Computed values

According to PBEsol, NiCo$_6$Ge (No. 187) (biaxial ε$_∥$ = -1.5%, (0001) plane) has a net spin moment of 1.14 μB/atom. According to WC, FeNiAs (No. 189) (uud state) has a net spin moment of 0.26 μB/atom.